DFT results

bare Mo(110), surface Mo atom (bonded to H and 10 Mo; level with the adsorbate-free surface's top heavy atom) beside reacted Hf(MeCp)2Me(OMe) (rearranged), coverage 0.65 per nm²
functional: r2SCAN+rVV10
remark: other products may be lower
molybdenum–hydrogen bond length: 1.95 Å
min. Mo-Mo bond distance: 2.64 Å
maximum bond distance r_max(Mo–Mo): 3.23 Å